- C12H32N2O20P4Sn6 [P-1, triclinic]: r2SCAN+rVV10 n(Sn 5p) per atom summed over filled states 1.2, barycentre of the filled part of the Sn 5p band referenced to the valence band edge E_v -2.92 eV, n(C 2p) per atom summed over filled states 3.0, barycentre of the filled part of the C 2p band referenced to the valence band edge E_v -5.42 eV, n(P 3p) per atom summed over filled states 1.1, barycentre of the filled part of the P 3p band referenced to the valence band edge E_v -5.93 eV
- CoSm2BaO5 [Immm, orthorhombic]: r2SCAN+U n(Ba 5p) per atom summed over filled states 5.9, barycentre of the filled part of the Ba 5p band referenced to the valence band edge E_v -12.33 eV, n(Sm 5d) per atom summed over filled states 1.3, barycentre of the filled part of the Sm 5d band referenced to the valence band edge E_v -3.22 eV, n(Co 3d) per atom summed over filled states 7.2, barycentre of the filled part of the Co 3d band referenced to the valence band edge E_v -2.87 eV
- HgGeS [P3m1, trigonal]: r2SCAN+rVV10 n(Hg 5d) per atom summed over filled states 10, barycentre of the filled part of the Hg 5d band referenced to the valence band edge E_v -5.64 eV, n(Ge 4s) per atom summed over filled states 1.8, barycentre of the filled part of the Ge 4s band referenced to the valence band edge E_v -6.84 eV, n(Ge 4p) per atom summed over filled states 2.1, n(S 3p) per atom summed over filled states 4.4
- AgAcSrS3 [Cmcm, orthorhombic]: r2SCAN+rVV10 n(Ag 4d) per atom summed over filled states 9.8, barycentre of the filled part of the Ag 4d band referenced to the valence band edge E_v -3.57 eV, n(Ac 6d) per atom summed over filled states 1.9, n(Ac 5f) per atom summed over filled states 0.5, barycentre of the filled part of the Ac 5f band referenced to the valence band edge E_v -2.43 eV, n(S 3p) per atom summed over filled states 4.9
- C6H3CsN2O6 [P-1, triclinic]: r2SCAN+rVV10 n(N 2p) per atom summed over filled states 1.9, barycentre of the filled part of the N 2p band referenced to the valence band edge E_v -8.17 eV, n(H 1s) per atom summed over filled states 0.6, barycentre of the filled part of the H 1s band referenced to the valence band edge E_v -6.70 eV
- Sn4Ag3PdSr2 [P-4m2, tetragonal]: r²SCAN n(Pd 4d) per atom summed over filled states 9.4, occupied Pd 4d band centre relative to E_F -3.01 eV, n(Ag 4d) per atom summed over filled states 9.8, occupied Ag 4d band centre relative to E_F -5.31 eV, n(Sn 5s) per atom summed over filled states 1.6, occupied Sn 5s band centre relative to E_F -7.37 eV
- Rb3SeF7 [P4/mbm]: r²SCAN n(Rb 4p) per atom summed over filled states 6.0, barycentre of the filled part of the Rb 4p band referenced to the valence band edge E_v -8.34 eV, n(Se 4p) per atom summed over filled states 1.7, barycentre of the filled part of the Se 4p band referenced to the valence band edge E_v -6.32 eV, n(F 2p) per atom summed over filled states 5.6, barycentre of the filled part of the F 2p band referenced to the valence band edge E_v -2.95 eV
- PdNiSb [P4/nmm, tetragonal]: r²SCAN n(Ni 3d) per atom summed over filled states 8.9, occupied Ni 3d band centre relative to E_F -1.99 eV, n(Pd 4d) per atom summed over filled states 9.4, occupied Pd 4d band centre relative to E_F -3.28 eV, n(Sb 5s) per atom summed over filled states 1.6, occupied Sb 5s band centre relative to E_F -10.27 eV
- CuFeYGe2 [I-4m2, tetragonal]: r²SCAN n(Y 4d) per atom summed over filled states 2.2, occupied Y 4d band centre relative to E_F -2.70 eV, n(Fe 3d) per atom summed over filled states 6.8, occupied Fe 3d band centre relative to E_F -2.43 eV, n(Cu 3d) per atom summed over filled states 9.7, occupied Cu 3d band centre relative to E_F -3.68 eV
- AlIn3Y3 [C2/m, monoclinic]: r²SCAN n(Al 3p) per atom summed over filled states 2.2, occupied Al 3p band centre relative to E_F -2.92 eV
- AlW2TiC2 [P63/mmc, hexagonal]: r²SCAN n(C 2p) per atom summed over filled states 3.3, occupied C 2p band centre relative to E_F -5.06 eV
- K2UPuS4 [P2/m]: r2SCAN+rVV10 n(Pu 5f) per atom summed over filled states 5.3, occupied Pu 5f band centre relative to E_F -1.15 eV, n(S 3p) per atom summed over filled states 4.7, occupied S 3p band centre relative to E_F -3.72 eV
- C28H26CuN4O10 [P-1, triclinic]: r2SCAN+rVV10 n(N 2p) per atom summed over filled states 3.7, barycentre of the filled part of the N 2p band referenced to the valence band edge E_v -5.42 eV, n(H 1s) per atom summed over filled states 0.6, barycentre of the filled part of the H 1s band referenced to the valence band edge E_v -6.63 eV, n(Cu 3d) per atom summed over filled states 9.3, barycentre of the filled part of the Cu 3d band referenced to the valence band edge E_v -1.95 eV
- SrGaSn3 [C2/m]: r²SCAN n(Ga 4s) per atom summed over filled states 1.2, occupied Ga 4s band centre relative to E_F -6.18 eV, n(Ga 4p) per atom summed over filled states 2.2, occupied Ga 4p band centre relative to E_F -3.24 eV, n(Sn 5s) per atom summed over filled states 1.6, occupied Sn 5s band centre relative to E_F -6.95 eV
- ZrPa8S17 [C2/m, monoclinic]: r²SCAN n(Pa 6d) per atom summed over filled states 2.4, n(Pa 5f) per atom summed over filled states 1.8, occupied Pa 5f band centre relative to E_F -1.45 eV, n(Zr 4d) per atom summed over filled states 2.7, n(S 3p) per atom summed over filled states 4.4, occupied S 3p band centre relative to E_F -4.09 eV
- ZnCuPtMg [F-43m, cubic]: r²SCAN n(Pt 5d) per atom summed over filled states 9.4, occupied Pt 5d band centre relative to E_F -3.49 eV, n(Cu 3d) per atom summed over filled states 9.8, occupied Cu 3d band centre relative to E_F -3.10 eV, n(Zn 3d) per atom summed over filled states 10, occupied Zn 3d band centre relative to E_F -7.45 eV
- PdFe2O [Ima2, orthorhombic]: r²SCAN n(Fe 3d) per atom summed over filled states 6.4, occupied Fe 3d band centre relative to E_F -3.36 eV, n(Pd 4d) per atom summed over filled states 9.4, occupied Pd 4d band centre relative to E_F -2.89 eV, n(O 2p) per atom summed over filled states 5.1, occupied O 2p band centre relative to E_F -5.69 eV
- Ga6Zn5Mg3 [Pmmn, orthorhombic]: r²SCAN n(Zn 3d) per atom summed over filled states 9.9, occupied Zn 3d band centre relative to E_F -7.88 eV, n(Ga 4s) per atom summed over filled states 1.4, occupied Ga 4s band centre relative to E_F -6.52 eV, n(Ga 4p) per atom summed over filled states 3.0, occupied Ga 4p band centre relative to E_F -3.63 eV
- Fe9W2Hf [R-3m, rhombohedral]: r²SCAN n(Hf 5d) per atom summed over filled states 3.1, occupied Hf 5d band centre relative to E_F -2.64 eV, n(W 5d) per atom summed over filled states 5.1, occupied W 5d band centre relative to E_F -2.60 eV, n(Fe 3d) per atom summed over filled states 6.8, occupied Fe 3d band centre relative to E_F -2.66 eV
- YAl6Si18O2N30 [P1]: r²SCAN n(O 2p) per atom summed over filled states 5.1, barycentre of the filled part of the O 2p band referenced to the valence band edge E_v -5.69 eV, n(N 2p) per atom summed over filled states 4.6, barycentre of the filled part of the N 2p band referenced to the valence band edge E_v -3.60 eV
- Ga2Zn10Y [Fmmm, orthorhombic]: r²SCAN n(Ga 4p) per atom summed over filled states 3.2, occupied Ga 4p band centre relative to E_F -4.44 eV
- ZnCdO2 [Pna21, orthorhombic]: r²SCAN n(Cd 4d) per atom summed over filled states 9.9, barycentre of the filled part of the Cd 4d band referenced to the valence band edge E_v -6.88 eV, n(Zn 3d) per atom summed over filled states 9.9, barycentre of the filled part of the Zn 3d band referenced to the valence band edge E_v -4.42 eV, n(O 2p) per atom summed over filled states 5.4, barycentre of the filled part of the O 2p band referenced to the valence band edge E_v -2.56 eV
- FeGeAsO [P4/nmm]: r2SCAN+rVV10 n(As 4s) per atom summed over filled states 1.7, occupied As 4s band centre relative to E_F -11.34 eV, n(As 4p) per atom summed over filled states 3.2, occupied As 4p band centre relative to E_F -4.36 eV, n(O 2p) per atom summed over filled states 5.2, occupied O 2p band centre relative to E_F -5.32 eV
- Ru2NbMg [P4/mmm, tetragonal]: r²SCAN n(Nb 4d) per atom summed over filled states 4.0, occupied Nb 4d band centre relative to E_F -2.97 eV, n(Ru 4d) per atom summed over filled states 7.6, occupied Ru 4d band centre relative to E_F -2.13 eV
- LaBa2KF8 [I-4m2, tetragonal]: r²SCAN n(La 4f) per atom summed over filled states 0.2, barycentre of the filled part of the La 4f band referenced to the valence band edge E_v -0.65 eV, n(F 2p) per atom summed over filled states 5.7, barycentre of the filled part of the F 2p band referenced to the valence band edge E_v -0.74 eV
- C8H7KS2 [P21/c]: r2SCAN+rVV10 n(K 3p) per atom summed over filled states 6.0, barycentre of the filled part of the K 3p band referenced to the valence band edge E_v -12.91 eV, n(C 2p) per atom summed over filled states 3.1, n(H 1s) per atom summed over filled states 0.7, barycentre of the filled part of the H 1s band referenced to the valence band edge E_v -5.74 eV, n(S 3p) per atom summed over filled states 4.5
- IrK2Rb3O6 [C2/m, monoclinic]: r²SCAN n(O 2p) per atom summed over filled states 5.0, occupied O 2p band centre relative to E_F -2.38 eV
- NiZnSn [F-43m]: r²SCAN n(Sn 5p) per atom summed over filled states 3.2, occupied Sn 5p band centre relative to E_F -3.27 eV
- Bi2YSr [R-3m, rhombohedral]: r2SCAN+rVV10 n(Y 4d) per atom summed over filled states 1.9, n(Bi 6s) per atom summed over filled states 1.7, occupied Bi 6s band centre relative to E_F -9.89 eV, n(Bi 6p) per atom summed over filled states 4.1, occupied Bi 6p band centre relative to E_F -1.23 eV
- Pb3MnCl8 [C222]: r2SCAN+U+rVV10 n(Pb 6s) per atom summed over filled states 2.0, barycentre of the filled part of the Pb 6s band referenced to the valence band edge E_v -6.36 eV, n(Pb 6p) per atom summed over filled states 1.2, n(Mn 3d) per atom summed over filled states 5.2, barycentre of the filled part of the Mn 3d band referenced to the valence band edge E_v -2.97 eV, n(Cl 3p) per atom summed over filled states 5.5
- Ba6Ge2NH [P21/c, monoclinic]: r2SCAN+rVV10 n(Ba 5p) per atom summed over filled states 6.0, barycentre of the filled part of the Ba 5p band referenced to the valence band edge E_v -13.71 eV, n(Ge 4s) per atom summed over filled states 1.7, barycentre of the filled part of the Ge 4s band referenced to the valence band edge E_v -6.89 eV, n(Ge 4p) per atom summed over filled states 4.2, barycentre of the filled part of the Ge 4p band referenced to the valence band edge E_v -0.69 eV
- Sn2Zr4CN [P-3m1, trigonal]: r²SCAN n(C 2p) per atom summed over filled states 3.2, occupied C 2p band centre relative to E_F -3.49 eV, n(N 2p) per atom summed over filled states 4.0, occupied N 2p band centre relative to E_F -5.49 eV